{"compound": "clean amorphous HfO2 surface", "system": "surface Hf atom (bonded to 5 O, and to Cl of the adsorbate; 1.7 Å below the adsorbate-free surface's top heavy atom) beside reacted HfCl4 (split into Cl3Hf (on Hf and O) and Cl (on Hf)), coverage 0.84 per nm²", "method": "r2SCAN ΔSCF on r2SCAN+rVV10 geometries", "remark": "its lab check passed, but had no case like this; one small patch, and a learned potential made the glass; other products may be lower; less sure for a transition metal in a compound", "ΔBE(Hf 4f7/2) vs. the substrate peak [eV]": 0.28, "Hf 4f7/2 XPS shift due to initial-state effects, measured from the substrate's own peak [eV]": 0.29, "final-state component of the Hf 4f7/2 CLS (referenced to the substrate line) [eV]": -0.01}
{"compound": "a-In-Zn-O (cation ratio In:Zn = 1:5)", "system": "O atom (bonded to 1 In and 3 Zn; 2.64 Å from the defect) at an O vacancy (charge 0; the missing O was bonded to 1 In and 3 Zn; nearest metals Zn at 1.3 Å, Zn at 1.5 Å, Zn at 2.1 Å, In at 2.6 Å and In at 3.4 Å)", "method": "r²SCAN", "remark": "such values missed their lab check; a learned potential made the glass; includes a lasting rearrangement of the glass", "electric quadrupole coupling constant C_Q of the O-17 nucleus [MHz]": -3.20, "η_Q": 0.39}
{"compound": "clean GaAs(110) surface", "system": "N atom (in C2H6N; bonded to 2 C, and to Ga of the surface) of the adsorbed product of the step Ti(NMe2)4 → Ti(NMe2)3* + NMe2*, coverage 0.74 per nm²", "method": "PBEsol ΔSCF on r2SCAN+rVV10 geometries", "remark": "its lab check passed, but had no case like this; the product may have lower forms", "binding energy E_b of the nitrogen 1s level with respect to the vacuum level of the surface without adsorbates (calibrated to one measured line) [eV]": 402.40}
{"compound": "hexagonal La2O3", "space_group": "P-3m1", "system": "C_La center, net spin 1 μB at charge -2 and 2 μB at charge -3, in a metastable form at charge -2", "method": "HISS", "remark": "one charge is never the lowest (negative U); the same atoms are lower as another defect; such values missed their lab check", "lattice relaxation energy in charge state -2, starting from the relaxed structure of charge state -3 [eV]": 1.40, "lattice relaxation energy in charge state -3, starting from the relaxed structure of charge state -2 [eV]": 1.31}
{"compound": "AlN", "system": "nearest-neighbor Ga_Al–N_i pair, charge +1, spin 1, about Cs symmetry", "method": "r2SCAN on HSE06 geometries", "total aluminum spin population [electrons]": 0.12, "total gallium spin population [electrons]": 0.03, "total nitrogen spin population [electrons]": 1.85}
{"compound": "amorphous mixed oxide of indium, gallium and zinc in the atomic proportions 1:4:1", "system": "O atom (bonded to 1 In, 1 Ga and 2 Zn; 3.90 Å from the defect) at an O vacancy (charge 0; the missing O was bonded to 1 In, 1 Ga and 1 Zn; nearest metals Ga at 1.5 Å, In at 1.8 Å, Zn at 2.5 Å, Ga at 3.3 Å and Ga at 3.5 Å)", "method": "r²SCAN", "remark": "such values missed their lab check; a learned potential made the glass", "electric quadrupole coupling constant C_Q of the O-17 nucleus [MHz]": -2.57, "η_Q": 0.72}
{"compound": "freestanding SnO2 thin film with (001) surfaces and 2 cation layers derived from the orthorhombic α-PbO2-type structure (Pbcn)", "system": "indexed on a 4.7 × 5.7 × 5.2 Å cell, bare", "method": "one-shot HSE06 on r2SCAN+rVV10 orbitals and geometries", "remark": "not checked against measurements; the film left that phase as it relaxed, and what it became depends on the search", "slab energy in excess of the bulk crystal divided by the total area of both surfaces [J m-2]": 1.448, "excess energy over the rutile-type (P42/mnm) bulk crystal [meV per cation]": 1283.2}
{"compound": "HF2⁻-driven Si-O bond-breaking step of Si(CH3)2-O within the low-k organosilicate model ring Si(CH3)2O(SiH2O), in water", "system": "3 further explicit waters, etchant at 1 mol/L, associative path", "method": "PBE0-D3(BJ)/SMD//B3LYP-D4", "remark": "this method missed its lab check", "reactant-complex free energy at 25 °C, referenced to the free reactants [kJ mol⁻¹]": 29.5, "ΔG at 25 °C from the separated reactants to the first transition state (Si–F bond formation with hydrogen transfer) [kJ mol⁻¹]": 38.5, "Gibbs free energy change for forming the intermediate adduct from the separated reactants at 25 °C [kJ mol⁻¹]": 12.7, "free energy of the product complex with respect to the isolated reactants at 25 °C [kJ mol⁻¹]": -74.3}
{"compound": "amorphous In-Ga-Zn oxide (In:Ga:Zn = 3:2:1)", "system": "O atom (bonded to 1 In and 2 Zn; 2.82 Å from the defect) at interstitial H (charge +1; as a hydroxyl; nearest metals Ga at 2.4 Å, Zn at 2.5 Å, Ga at 2.8 Å, Zn at 2.9 Å and Ga at 3.1 Å)", "method": "HSE06 on r2SCAN geometries", "remark": "such values missed their lab check; a learned potential made the glass", "electric quadrupole coupling constant C_Q of the O-17 nucleus [MHz]": -4.67}
{"compound": "Ti5Si3", "space_group": "P63/mcm", "system": "random distribution of silicon vacancies, 6.2 per 100 lattice sites, or 17% of the Si sites, begun with parallel moments", "method": "LDA on PBEsol geometries", "remark": "relaxed without spin", "density of states at the Fermi level [states/(eV atom)]": 0.87}
{"compound": "a-In-Sn-O (In:Sn = 9:1) containing an H_i defect", "system": "153-atom sample no. 6", "method": "r²SCAN", "remark": "a learned potential made the glass; the activation energy is too high, to judge by measurements on In-Ga-Zn oxides", "E_m (long-range, from the deepest site), q = +1 [eV]": 1.41}
{"compound": "clean iridium (111) surface", "system": "ordered monolayer of the thiol C11H25NS (R-SH → RS* + ½ H2, R = 11-aminoundecyl), 5.24 molecules per nm², 1 per cell", "method": "BEEF-vdW on rev-vdW-DF2 geometries", "remark": "not checked against measurements", "bare-substrate work function [eV]": 5.72}
{"compound": "substitutional Ga on an As site near the Al2O3/GaAs(001) interface with As-terminated GaAs", "system": "1.5 Å into the GaAs from interface 2, the lower As-terminated (001) face of GaAs against Al2O3, at a site bonded to 1 Al + 1 As + 2 Ga", "method": "HSE", "remark": "one site in one model", "net spin moment, q = 0 [Bohr magnetons]": 0.00, "Ga–Ga bond length, the shortest bond of the Ga atom, in charge state 0 [angstrom]": 2.417, "partial charge of the gallium atom from intrinsic atomic orbitals, charge state 0 [e]": 0.06}
{"compound": "prereaction complex for gas-phase formation of PtHCl2F(CO) from PtCl2(CO) and HF by oxidative addition (OA)", "system": "singlet", "method": "r2SCAN-D4//ωB97X-D3(BJ)", "remark": "not checked against measurements", "H − H(separated reactants) at 298 K [kJ mol⁻¹]": -77.2}
{"compound": "Mo(PF3)6* on NH-precovered Mo(110), 6.8 NH nm⁻²", "system": "1.75 nm² cell", "method": "RPBE//rev-vdW-DF2", "remark": "the same calculation in rev-vdW-DF2 missed its lab check on clean surfaces", "E_ad (negative = bound) [eV]": 0.32, "adsorption energy penalty vs. the clean surface (positive = weaker binding) [eV]": -0.06}
{"compound": "α-cristobalite SiO2(101) surface with 4.9 single silanol groups per nm²", "system": "band of the C-C stretch of CH bonded to two C and Ru (the lower in wavenumber of 2 such; one mode per cell) at the reacting site after the step O-H* + RuCpEt(CO)2 → O-Ru(C5H5)(CO)2* + C2H6, 1.6 nm² cell", "method": "rev-vdW-DF2", "remark": "the product may have lower forms", "average length of the stretching bonds [angstrom]": 1.432}
{"compound": "thermal Co(iPr-amd)2/SiH(CH3)3 ALD process for Co on Co(0001)", "system": "doses: 10 Pa for 2 s then 100 Pa for 10 s, with 5 s purges, iPr-amd: N,N'-diisopropylacetamidinate", "method": "a mean-field microkinetic model on r2SCAN+rVV10//rev-vdW-DF2 (worse than guessing on published processes)", "remark": "this model missed its lab check; the precursor already loosens a ligand as it lands; the model has no sink for the precursor's carbon, so any that stays limits growth; the precursor may be bound too weakly, as this method favours another spin; saturation is unsure, as dense layers rebuild the surface; no growth of Co, with solid C favoured; that may be false, as this functional puts deposition too far uphill", "net growth per cycle (GPC) of Co at 100 °C [atoms/nm²]": 0.00, "net growth per cycle (GPC) of Co at 200 °C [atoms/nm²]": 0.00, "net growth per cycle (GPC) of Co at 300 °C [atoms/nm²]": 0.00, "net growth per cycle (GPC) of Co at 400 °C [atoms/nm²]": 0.00}
{"compound": "AlClI adsorbate on D0₂₃-type ZrAl3(110), Al termination", "method": "r2SCAN+rVV10//rev-vdW-DF2", "remark": "the same calculation in rev-vdW-DF2 missed its lab check", "formation energy ΔE_f with respect to solid aluminum and gaseous HCl, HI and H2 [eV]": -3.60}
{"compound": "MgO", "system": "nearest-neighbor Al_Mg–B_Mg pair, charge +2, Cs symmetry", "method": "RPBE at r2SCAN's lattice", "mean bond length d_B–O from the defect B to its 3 nearest O atoms (78-atom host supercell, 1×1×1 k-mesh) [angstrom]": 1.417, "mean bond length d_Al–O from the defect Al to its 4 nearest O atoms (78-atom host supercell, 1×1×1 k-mesh) [angstrom]": 1.955}
{"compound": "RuTi", "space_group": "Pm-3m", "system": "vacancy-mediated migration of antimony, on Ru's site, paired with a vacancy of Ru", "method": "r²SCAN", "remark": "a structure wasn't relaxed in its final electronic state", "Bader charge of Sb in the lowest-energy configuration [e]": -1.14, "m_Sb, lowest-energy state [Bohr magnetons]": 0, "defect-induced volume change upon relaxation, lowest-energy state [Å³]": 4.7, "minimum Sb-Ti distance in the ground state [angstrom]": 2.75, "minimum Sb-Ru distance in the ground state [angstrom]": 3.06}
{"compound": "a-Ga-Zn-O (cation ratio Ga:Zn = 1:5)", "system": "O atom (bonded to 2 Ga and 1 Zn at 1.86 to 2.04 Å), defect-free, quenched sample 6", "method": "r²SCAN", "remark": "such values missed their lab check; a learned potential made the glass", "electric quadrupole coupling constant C_Q of the O-17 nucleus [MHz]": 4.31, "η_Q": 0.67}
{"compound": "amorphous InGaZnO4 with a low mass density of 5.24 g cm⁻³", "system": "O atom (neighbours Ga at 1.82 Å (which has 4 O), Zn at 1.99 Å (5 O), In at 2.05 Å (6 O)), defect-free, quenched sample 5, 1 eV broadening, energy scale calibrated to ZnO's measured peak", "method": "LAK with a full core hole on r2SCAN geometries", "remark": "not checked against measurements; a learned potential made the glass", "peak absorption cross section at the oxygen K edge (1st peak out of 5) [Mb]": 1.06, "σ_peak (O K-edge, 2nd of 5 peaks) [Mb]": 0.65, "O K-edge absorption cross section at the 3rd of 5 peaks [Mb]": 0.68, "σ_abs at the 4th of 5 O K-edge maxima [Mb]": 0.52, "σ_abs at the 5th of 5 O K-edge maxima [Mb]": 0.48}
{"compound": "gas-phase dissociative electron attachment e⁻ + C2F5CH2OH → CF3CF2CH2⁻ (much stretched) + OH", "system": "parent molecule: 2,2,3,3,3-pentafluoro-1-propanol", "method": "CCSD(T)//ωB97X-D3(BJ)", "remark": "not checked against measurements", "0 K thermochemical threshold energy [eV]": 2.25}
{"compound": "solid C9H19BN2 (SMILES [BH3-]c1n(C(C)C)cc[n+]1C(C)C)", "system": "molecular crystal, space group P21/c, 4 formula units per primitive cell", "method": "r2SCAN+rVV10//rev-vdW-DF2", "remark": "the same calculation in rev-vdW-DF2 missed its lab check on differences between like compounds; melting and decomposition are ignored; a very soft mode may overstate the entropy and pressure", "log₁₀[p_vap(25 °C)/Pa]": -1.8, "log₁₀[p_vap(50 °C)/Pa]": -0.3, "log₁₀[p_vap(100 °C)/Pa]": 2.1, "log₁₀[p_vap(150 °C)/Pa]": 3.9, "T_sub at a vapor pressure of 1 Torr [K]": 375}
{"compound": "reaction 7 AlH3(N(CH3)3)(g) + 3 [CuI]3(g) → Cu9Al4(s) + 3 AlI3(g) + 7 N(CH3)3(g) + 21/2 H2(g)", "method": "optB88-vdW//rev-vdW-DF2", "remark": "this method missed its lab check, putting depositions too far uphill", "ZPE-uncorrected reaction energy (electronic energies only) [eV]": -8.45, "Gibbs reaction energy at 200 °C, all gases at 1 bar each [eV]": -14.34, "Gibbs reaction energy at 300 °C, all gases at 1 bar each [eV]": -15.47, "Gibbs reaction energy at 400 °C, all gases at 1 bar each [eV]": -16.63}
{"compound": "gaseous Cu(PH3)", "system": "name: (phosphine)copper", "method": "binary-encounter-Bethe (BEB) theory on G0W0 levels//ωB97X-D3(BJ)", "remark": "not checked against measurements", "total electron impact ionisation cross-section at 8 eV [Å²]": 0.901, "total electron impact ionisation cross-section at 10 eV [Å²]": 1.65, "total electron impact ionisation cross-section at 12 eV [Å²]": 2.44, "total electron impact ionisation cross-section at 15 eV [Å²]": 3.54, "total electron impact ionisation cross-section at 20 eV [Å²]": 5.48, "total electron impact ionisation cross-section at 30 eV [Å²]": 7.90}
{"compound": "F on S's site in free-standing monolayer GeS (puckered)", "method": "r2SCAN+rVV10", "favoured charge state q for E_F in the middle of the gap [e]": 0.00}
{"compound": "Al7BN8", "space_group": "Cm", "system": "Br_N center, an ordered alloy, on the 2a site with 1 B + 3 Al neighbours at a mean 1.83 Å", "method": "HSE", "remark": "this charge state isn't settled", "Br–Al nearest-neighbour bond length for charge +2 [angstrom]": 2.31, "distance of the Br atom from the lattice site, charge +2 [angstrom]": 0.15, "Br–B nearest-neighbour bond length for charge 0 [angstrom]": 2.31, "distance of the Br atom from the lattice site, charge 0 [angstrom]": 0.06, "Br–B nearest-neighbour bond length for charge -2 [angstrom]": 1.88, "distance of the Br atom from the lattice site, charge -2 [angstrom]": 1.78}
{"compound": "the reaction Pt(CH3)3(Cp)* → Pt(CH2)(CH3)2(Cp)* + H* on Si-terminated PtSi(011) (axes b < a < c) precovered with 15.8 Si per nm²", "system": "1.58 nm² cell", "method": "r2SCAN+rVV10//rev-vdW-DF2", "remark": "the same calculation in rev-vdW-DF2 missed its lab check on clean surfaces' barriers; the search may have missed a lower arrangement of the layer", "E_TS − E_IS, with the adsorbed reactant as initial state [eV]": 1.94, "saddle-point energy with respect to the gaseous reactant [eV]": 1.27}
{"compound": "the gas-phase oxidative addition NiCl2 + N2H4 → Ni(NH2)2Cl2", "method": "transition-state theory with Eckart tunneling on PW6B95-D3(BJ)//ωB97X-D3(BJ)", "remark": "the same calculation in ωB97M-V missed its lab check on rates; spin-contaminated; needs a change of spin, so may be far slower; may be far slower at low pressure; the pair may be trapped as a complex", "triplet-channel log₁₀[k_∞(100 °C)/(cm³ molecule⁻¹ s⁻¹)]": -26.4, "triplet-channel log₁₀[k_∞(200 °C)/(cm³ molecule⁻¹ s⁻¹)]": -23.4, "triplet-channel log₁₀[k_∞(300 °C)/(cm³ molecule⁻¹ s⁻¹)]": -21.4, "triplet-channel log₁₀[k_∞(400 °C)/(cm³ molecule⁻¹ s⁻¹)]": -19.9}
{"compound": "hydroxylated tetragonal SrTiO3(001), SrO-ended, with 3.3 OH that bridge two Sr and 3.3 lattice OH per nm²", "system": "band of the bend of OH bonded to two Sr (mixed with the Ti-O stretch of OH bonded to two Sr and Ti; skeletal bend at OH bonded to two Sr and Ti; 5 modes per cell), 1.2 nm² cell", "method": "GGA-PBEsol", "remark": "not checked against measurements; the real surface's full reconstruction is left out", "infrared intensity per cell for polarization perpendicular to the surface [km/mol]": 0.1}
{"compound": "zinc-blende AlAs", "space_group": "F-43m", "system": "Be on Al's site next to a vacancy of As, charge +2", "method": "r²SCAN", "remark": "such values missed their lab check, which had only other elements; one k-point can split like atoms by about 0.3 eV", "ΔE_B(Al 2p) relative to the perfect crystal (initial state, mean of 3 atoms 3.8 Å from the defect centre) [eV]": 1.20, "ΔE_B(Al 2p) relative to the perfect crystal (initial state, mean of 6 atoms 4.1 Å from the defect centre) [eV]": 0.50, "ΔE_B(Al 2p) relative to the perfect crystal (initial state, mean of 3 atoms 4.8 Å from the defect centre) [eV]": 0.35}